Formula & Space group & Method & Remark & Formation enthalpy [eV atom⁻¹] \\
\hline
ordered In$_{0.8}$Al$_{0.2}$As$_{0.2}$Sb$_{0.8}$ & #160 & optB88-vdW & doubtful: it includes the strain energy of another functional's geometry & -0.12 \\
NbW$_{3}$VC$_{5}$ & #156 & r2SCAN meta-GGA & - & -0.22 \\